First-principles data

r2SCAN+rVV10 predicts that gold (100) surface, bare before adsorption, with 11.9 × 10¹⁴ H atoms/cm² adsorbed (A = 1.34 nm² per surface cell) (remark: from a provisional projection) has a mean H-Au ICOHP (added H bonded to 2 Au) of -2.04 eV and a mean H-Au bond order ICOBI (added H bonded to 2 Au) of 0.29.